Q: What does PET-OMAD-S (machine-learned potential) give for Ca<sub>4</sub>NPTe (No. 63)?
A: The formation energy from the elements is -1.3 eV/atom.

Q: What does MS-B86bl give for NbMoRu (No. 129) (remark: doubtful: it includes the strain energy of another functional's geometry)?
A: The formation energy from the elements is -0.1 eV/atom.

Q: What does DFT-r2SCAN give for CsRbHOBr (Cm)?
A: The formation energy from the elements is -1.7 eV/atom.

Task: estimate the DFT-PBEsol result for Sr<sub>2</sub>CaSbBr<sub>3</sub> (No. 123).
Answer: formation energy from the elements -1.8 eV/atom

Measurements on BaSiF6 (R-3m) find a formation enthalpy of -2894 kJ/mol (298 K).
Task: estimate the DFT-r2SCAN result for BaSiF<sub>6</sub> (No. 166).
Answer: formation energy from the elements -3.8 eV/atom

Task: estimate the DFT-r2SCAN result for SrPbCu<sub>2</sub>O<sub>2</sub>Se<sub>2</sub> (No. 156) (remark: doubtful: it includes the strain energy of another functional's geometry).
Answer: formation energy from the elements -1.1 eV/atom

Q: What does PET-MAD-S 1.6 (machine-learned potential) give for tetragonal CdAuAgGeTe4 (I-4)?
A: The formation energy from the elements is -0.2 eV/atom.

Q: What does DFT-HSE06 give for VPd (No. 123) (remark: doubtful: it includes the strain energy of another functional's geometry)?
A: The formation energy from the elements is -0.2 eV/atom.